Formula & Space group & System & Method & Remark & Result \\
\hline
Ru & P6$_{3}$/mmc, No. 194 & step along the [-12-10] direction, of the type produced by an offcut toward (0001), on the (10-11)-oriented surface, monolayer-high step on the unreconstructed (30-34) vicinal surface, 15.6 Å wide terraces with closely spaced top two planes, PBEsol minimum-energy edge termination with 7-fold coordinated Ru as its least coordinated atom & RPBE on rescaled PBEsol geometries & the same calculation in r2SCAN+rVV10 missed its lab check; depends on the convention for the terraces' area, here their perpendicular projection & E$_{step}$ per period along the step 313 meV; ledge energy per unit length 114.6 meV/Å \\
AlNi & Pm-3m, No. 221 & step (edge ∥ [010]) on the (100) surface (Al termination), (501) vicinal model, 14.3 Å terrace width, non-reconstructed one-layer step, energetically preferred edge termination in PBEsol halfway between the chemical potential limits, 8-coordinate Al as its lowest-coordinated atom, aluminum deficiency of 0.5 atoms per edge repeat referenced to crystal and terraces & DFT-PBEsol & the same calculation in r2SCAN+rVV10 missed its lab check; not converged with the slab's thickness or the k-mesh & step-edge formation energy per repeat (Δμ at the centre of the window between the elemental limits) 24 meV; step line energy at the midpoint of the chemical potential range bounded by the pure elements 8.3 meV/Å; nickel-rich step-edge formation energy per repeat (μ_Ni at its pure-element value) -316 meV; aluminum-rich step-edge formation energy per repeat (μ_Al at its pure-element value) 363 meV \\
Ta & Im-3m, No. 229 & [1-11] step on the (110) surface, obtained from the unreconstructed stepped (4 3 -1) surface with single-layer steps and 9.4 Å terraces & RPBE on rescaled PBEsol geometries & the same calculation in r2SCAN+rVV10 missed its lab check & E$_{step}$ per period along the step 460 meV; ledge energy per unit length 159.1 meV/Å \\
Cu & Fm-3m & step along [1-10] on the (110) surface, unreconstructed, one layer high, from the vicinal (5 5 -1) surface with terraces 8.9 Å wide & LDA on rescaled PBEsol geometries & the same calculation in r2SCAN+rVV10 missed its lab check & E$_{step}$ per period along the step 8 meV; ledge energy per unit length 3.4 meV/Å \\
Rh & Fm-3m, No. 225 & [010] step on the (100) surface, obtained from the unreconstructed stepped (301) surface with single-layer steps and 5.7 Å terraces & DFT-PBEsol & the same calculation in r2SCAN+rVV10 missed its lab check & E$_{step}$ per period along the step 482 meV; ledge energy per unit length 127.8 meV/Å \\
NiSi$_{2}$ & - & A-type step on the (111) surface, CaF2 type, unreconstructed, intact Si-Ni-Si terrace layer, step height 1 layer, vicinal plane (335), terrace width 12.1 Å, 3rd lowest-energy edge (PBEsol, midpoint μ), min. CN = 4 at Ni, ΔN_Si = −1 per period vs. bulk + terraces & LDA on rescaled PBEsol geometries & the same calculation in r2SCAN+rVV10 missed its lab check & step-edge formation energy per repeat (Δμ at the centre of the window between the elemental limits) 1112 meV; step line energy at the midpoint of the chemical potential range bounded by the pure elements 293.2 meV/Å; nickel-rich step-edge formation energy per repeat (μ_Ni at its pure-element value) 767 meV; silicon-rich step-edge formation energy per repeat (μ_Si at its pure-element value) 1457 meV \\
Ir & Fm-3m, No. 225 & [011] step on the (100) surface, obtained from the unreconstructed stepped (7 -1 1) surface with single-layer steps and 9.5 Å terraces & LDA on rescaled PBEsol geometries & the same calculation in r2SCAN+rVV10 missed its lab check & E$_{step}$ per period along the step 218 meV; ledge energy per unit length 80.6 meV/Å \\
CoSi2 & - & A step (close-packed, with a square microfacet) on the (111) surface, fluorite structure, unreconstructed, terrace ending in a whole Si-Co-Si layer, one layer high, from the vicinal (113) surface with terraces 5.4 Å wide, lowest-energy edge termination in PBEsol at midway chemical potentials, whose least coordinated atom is Si with 5 neighbours, with 1 more Si atom per period than the crystal and its terraces would have & DFT-PBEsol & the same calculation in r2SCAN+rVV10 missed its lab check & step-edge formation energy per repeat (Δμ at the centre of the window between the elemental limits) 889 meV; step line energy at the midpoint of the chemical potential range bounded by the pure elements 236.5 meV/Å; cobalt-rich step-edge formation energy per repeat (μ_Co at its pure-element value) 1326 meV; silicon-rich step-edge formation energy per repeat (μ_Si at its pure-element value) 451 meV \\
Pb & Fm-3m, No. 225 & A-type step on the (111) surface, obtained from the unreconstructed stepped (223) surface with single-layer steps and 14.1 Å terraces & LDA on rescaled PBEsol geometries & the same calculation in r2SCAN+rVV10 missed its lab check; not converged with the slab's thickness or the k-mesh & E$_{step}$ per period along the step 145 meV; ledge energy per unit length 41.9 meV/Å \\
MoSi2 & - & step along [1-10] on the (110) surface, C11b structure, unreconstructed, one layer high, from the vicinal (2 2 -1) surface with terraces 15.6 Å wide, lowest-energy edge termination in PBEsol at midway chemical potentials, whose least coordinated atom is Si with 5 neighbours, with 1 more Si atom per period than the crystal and its terraces would have & RPBE on rescaled PBEsol geometries & the same calculation in r2SCAN+rVV10 missed its lab check & step-edge formation energy per repeat (Δμ at the centre of the window between the elemental limits) 183 meV; step line energy at the midpoint of the chemical potential range bounded by the pure elements 40.1 meV/Å; molybdenum-rich step-edge formation energy per repeat (μ_Mo at its pure-element value) 533 meV; silicon-rich step-edge formation energy per repeat (μ_Si at its pure-element value) -166 meV \\
AlRu & Pm-3m, No. 221 & [1-10] step on the (110) surface, single-height unreconstructed steps separated by 6.0 Å terraces on (2 2 -1), edge termination ranked second in stability by PBEsol at the centre of the chemical potential window, lowest coordination number 7 on Ru, 0.5 Al atoms missing per period with respect to bulk and terraces & DFT-PBEsol & the same calculation in r2SCAN+rVV10 missed its lab check & step-edge formation energy per repeat (Δμ at the centre of the window between the elemental limits) 1673 meV; step line energy at the midpoint of the chemical potential range bounded by the pure elements 397.2 meV/Å; ruthenium-rich step-edge formation energy per repeat (μ_Ru at its pure-element value) 1365 meV; aluminum-rich step-edge formation energy per repeat (μ_Al at its pure-element value) 1980 meV \\
Mo & Im-3m, No. 229 & [1-10] step on the (110) surface, obtained from the unreconstructed stepped (9 9 -2) surface with single-layer steps and 14.1 Å terraces & RPBE on rescaled PBEsol geometries & the same calculation in r2SCAN+rVV10 missed its lab check & E$_{step}$ per period along the step 692 meV; ledge energy per unit length 154.2 meV/Å \\